1. orthorhombic La2NiIrGe4 (space group Amm2): r2SCAN unscreened Drude plasma energy 4.14 eV, lowest of the three principal unscreened plasma energies 2.52 eV, energy of the lowest plasmon mode 15.16 eV, plasmonic figure of merit −ε′/ε″ at 633 nm 0.00, opaque-surface solar absorptance α_sol 46 %, luminous transmittance T_lum for a 10 nm thin film 33 %
2. hexagonal NaRh6Si4 (space group P-6m2): r2SCAN electric field gradient V_zz at Na -0.39 ×10²¹ V/m², asymmetry parameter η of the Na EFG tensor 0.00, absolute value of eQV_zz/h at the sodium nucleus 0.987 MHz, highest-frequency Na NQR line 0.493 MHz